Computed values

Q: What does PET-OMat-S (machine-learned potential) give for InSrAs in P3m1, #156?
A: The bulk modulus is 35 GPa.

Q: What does PET-MAD-S 1.6 (machine-learned potential) give for NaIn2GaI4 in P2/m?
A: The bulk modulus is 16 GPa.

Q: What does DFT (PBEsol) give for PbMnY in P6_3/mmc, #194?
A: The bulk modulus is 67 GPa.

Q: What does DFT (PBEsol) give for Pt3Ti2ZrSi3 in P3m1, #156?
A: The bulk modulus is 174 GPa.

Q: What does DFT (PBEsol) give for Cd2SbI in I-42d?
A: The bulk modulus is 28 GPa.

Q: What does HSE06 hybrid DFT give for SnCoMnTi in F-43m, #216?
A: The bulk modulus is 201 GPa.

Q: What does DFT (PBEsol) give for Li2MgSiSe4 in Pmn2_1, #31?
A: The bulk modulus is 36 GPa.

Q: What does DFT (PBEsol) give for Mo5Ti3 in P-4m2, #115?
A: The bulk modulus is 210 GPa.